[r2SCAN meta-GGA] PtSi2 (Fm-3m): average volume per atom = 16.0 A^3/atom
[SevenNet-0 (machine-learned potential)] Ca3PIBr2 (P4/mmm): E_form = -1.74 eV atom⁻¹
[PET-MAD-S 1.6 (machine-learned potential)] BeHgSi2P4 (I-4): average volume per atom = 18.9 A^3/atom
[PBEsol+DMFT] Pd3Ag2Sn (P2/m): largest paramagnetic-state d-shell local moment at long times = 0.010 Bohr magnetons, largest equal-time local magnetic moment of any d shell = 0.644 Bohr magnetons, quasiparticle mass enhancement factor m*/m_b = 1.015
[DFT (PBEsol)] Ti4Fe (I4/m), under 12 GPa: softest optical mode frequency at q = 0 (negative if unstable) = 120.0 cm-1
[LMBJ] BeHgCdS3 (Imm2): reciprocal of the direction-averaged inverse hole effective mass = 0.555 mₑ
[r2SCAN+D3(BJ)] CaSe3 (Aea2): computed E_g (direct) = 0.426 eV
[SevenNet-l3i5 (machine-learned potential)] VHfCN (I41md): E_form = -0.97 eV atom⁻¹